Simulation summary

Q: What does r²SCAN give for Mo6AgSe4S4 (space group P1)?
A: The formation energy is -0.65 eV/atom.

Task: estimate the r²SCAN result for orthorhombic Cu6La.
Answer: formation energy -0.11 eV/atom

Q: What does r²SCAN give for Sc4AlGeN2 (space group P-6m2)?
A: The formation energy is -1.34 eV/atom.

Task: estimate the r²SCAN result for Zr3Ni4As4 (space group I-42m).
Answer: formation energy -0.82 eV/atom

Task: estimate the r²SCAN result for Pd2Ni3Fe3 (space group Pmmm).
Answer: formation energy -0.09 eV/atom

Q: What does r²SCAN give for RhRuSrP2 (space group I-4m2)?
A: The formation energy is -1.09 eV/atom.

Q: What does r²SCAN give for Cr5Rh6Ga (space group Immm)?
A: The formation energy is -0.25 eV/atom.

Q: What does r²SCAN give for MgCo6Zn6 (space group Immm)?
A: The formation energy is -0.03 eV/atom.